[a collision-limit estimate on ωB97M-V//PBE0-D3(BJ)] the gas-phase reaction CF3I → CF2I + F (remark: not checked against measurements): log10 of the upper limit to the high-pressure-limit rate constant (s⁻¹) at 200 °C = -37.2, log10 of the upper limit to the high-pressure-limit rate constant (s⁻¹) at 300 °C = -27.5, log10 of the upper limit to the high-pressure-limit rate constant (s⁻¹) at 400 °C = -20.7
[RPBE] WC-type TaN, vacant Ta site complexed with substitutional Zn on the Ta site (Va_{Ta}–Zn_{Ta}), in the lowest-energy configuration along its migration path (remark: not checked against measurements): lowest principal value of the force dipole tensor (positive when it dilates the crystal) = -24.9 eV, median of the three elastic dipole tensor eigenvalues (positive when the crystal tends to expand) = -0.9 eV, maximum eigenvalue of the elastic dipole tensor Pij (positive = expansive) = 0.9 eV
[scalar-relativistic ωB97M-V] single gas-phase pair of neutral Si and P atoms, lowest-energy state found, with respect to the isolated atoms (remark: not checked against measurements): interaction energy at a separation of 1.5 Å = 2.675 eV, interaction energy at a separation of 1.6 Å = -0.323 eV, interaction energy at a separation of 1.8 Å = -3.111 eV
[rev-vdW-DF2] dissociation of adsorbed CH3CCHCCH into adsorbed CH2CCHCCH and H on Mo(321) (remark: this method missed its lab check): barrier height from the adsorbed reactant to the transition state = 0.44 eV
[r2SCAN ΔSCF] low-density a-InGaZnO4 model with ρ = 4.75 g·cm⁻³, Ga atom (with a share of the trapped electrons; neighbours O at 1.89, 1.90 and 2.03 Å; nearest metal In at 2.71 Å; 2.91 Å from the defect) at an O vacancy holding one H (charge -1; as H on metal; the missing O was bonded to 2 Ga and 1 Zn; nearest metals Zn at 1.7 Å, Ga at 1.7 Å, Ga at 2.9 Å, Ga at 3.5 Å and In at 3.8 Å) (remark: not checked against measurements; a learned potential made the glass; metals trap two of the electrons, and in HSE06 such forms are almost never as stable as charge +1; without the cell's charged background, about 0.2 eV higher per unit of positive charge): XPS chemical shift ΔEb of the Ga 2p level relative to its mean in the defect-free film = -0.65 eV
[ωB97M-V//PBE0-D3(BJ)] gaseous [NiBr2]2 (remark: spin-contaminated; a ground state's spin is unsure): spin multiplicity of the ground state = 1
[PBEsol + a Boltzmann-Landauer line model] polycrystalline L12 Al3Sc interconnect line with a 1 nm nonconducting liner, trench twice as deep as wide, 295 K, diffuse walls, grain length three times the conductor's width (remark: not checked against measurements; some of the line model's inputs missed their lab checks; the grain boundaries' resistance may depend on the cell): unit-length resistance of the line at a trench width of 12 nm = 924 Ω/μm
[scalar-relativistic CCSD(T)] single gas-phase pair of neutral O and P atoms, lowest-energy state found, with respect to the isolated atoms (remark: not checked against measurements): interaction energy at a separation of 0.1 Å = 9045.5 eV, interaction energy at a separation of 0.125 Å = 6355.8 eV, interaction energy at a separation of 0.15 Å = 4705.0 eV, interaction energy at a separation of 0.2 Å = 2835.6 eV, interaction energy at a separation of 0.25 Å = 1818.3 eV, interaction energy at a separation of 0.3 Å = 1207.1 eV
[ωB97M-V/SMD//B3LYP-D4] the intermediate in the aqueous cleavage of the Si-O bond of Si(OH)F2-OH by water, 3 further explicit waters, in pure water, associative path; at this point: adduct: Wiberg bond order (WBO) of the silicon–oxygen bond to the leaving group = 0.73, net atomic charge of the silicon centre from intrinsic atomic orbitals = 1.98 e, intrinsic atomic orbital (IAO) charge of the departing oxygen = -0.92 e
[r2SCAN] GaAs [F-43m], Cu on Ga's site at the As core of the 30° Shockley partial, Burgers vector 1/6⟨112⟩, line along ⟨110⟩, glide plane (111), core structure: glide set, with its core atoms paired along the line, one defect per 16.0 Å of line (remark: this method missed its lab check in Si; includes the potential of a charged line, which depends on the cell): dislocation binding energy of the defect with charge -2, positive if attractive = 0.63 eV, dislocation binding energy of the defect with charge -1, positive if attractive = 0.78 eV
[scalar-relativistic ωB97M-V] single gas-phase pair of neutral Cl and Te atoms, head-on approach along the lowest potential curve found, at the stated c.m. energy (remark: not checked against measurements): closest-approach distance at 1 eV = 1.842 Å, closest-approach distance at 3 eV = 1.767 Å, closest-approach distance at 10 eV = 1.612 Å, closest-approach distance at 30 eV = 1.402 Å, closest-approach distance at 100 eV = 1.114 Å, closest-approach distance at 300 eV = 0.837 Å
[HSE06 on r2SCAN geometries] amorphous In-Zn oxide (In:Zn = 2:1), In atom (bonded to 6 O; 3.80 Å from the defect) at an O vacancy (charge +2; the missing O was bonded to 4 In; nearest metals In at 2.0 Å, In at 2.1 Å, In at 2.3 Å, In at 2.6 Å and In at 3.4 Å) (remark: such values missed their lab check, which had only other elements; a learned potential made the glass): ¹¹⁵In quadrupole coupling C_Q (eQV_zz/h) = -256 MHz
[HSE06] monoclinic (P21/c) Hf0.25Zr0.75O2 with Sc on 6.25% of the cation sites and compensating vacancies on 1.56% of the O sites, stress-free, one quasi-random Zr23Hf7Sc2O63 cell (remark: not checked against measurements): min(apc, bpc, cpc) = 5.148 Å, intermediate edge length of the pseudocubic cell = 5.186 Å, pseudocubic long-axis length = 5.312 Å
[HSE06 on r2SCAN geometries] In2O3 in the amorphous phase, H atom (neighbours In at 1.80 Å (which has 4 O), In at 2.25 Å (5 O); nearest O at 2.59 and 2.62 Å) at an O vacancy holding two H (charge +2; as one H on metal and a hydroxyl; the missing O was bonded to 4 In; nearest metals In at 2.0 Å, In at 2.3 Å, In at 2.4 Å, In at 3.0 Å and In at 3.7 Å) (remark: such values missed their lab check, which had only other elements; a learned potential made the glass): ²H quadrupolar coupling constant (C_Q) = 0.043 MHz, asymmetry ηQ of the quadrupole coupling tensor = 0.28
[rev-vdW-DF2//r2SCAN+rVV10] hydroxylated wurtzite ZnO(0001), with 5.6 bridging OH per nm², reaction O-H* + Sn(NMe2)4 → O-Sn(NMe2)3* + HNMe2 (first ligand exchange), 1.08 nm² cell (remark: not checked against measurements; the polar slab has an unscreened field): E_ads before reaction (negative = bound) = -1.93 eV, overall reaction energy, from separated reactants to separated products = -1.54 eV, reaction energy from separated reactants to separated products, best site found = -1.89 eV, reaction energy from separated reactants to adsorbed products, before desorption = -2.21 eV, E_des (product) = 0.67 eV
[RPBE] Mn at the coincidence interface of Mo(110) with O-terminated α-quartz SiO2(0001), one solute atom per 1.19 nm², matched at 17:6 surface cells, rotated by 4.7°, SiO2 strained by -0.9% and -4.3% (remark: not checked against measurements; an idealized interface, with no sites tried inside the SiO2; the partner has distorted): E_seg at the most favorable segregation site, relative to a substitutional site in bulk Mo (negative if bound) = -0.70 eV